First-principles data

1. CuBiO₂ (P2₁/m): DFT (LDA) theoretical E_g^dir 1.186 eV
2. Ga₅Sb₂AsS₃ (Pmm2): DFT-HSE06 theoretical E_g^dir 0.987 eV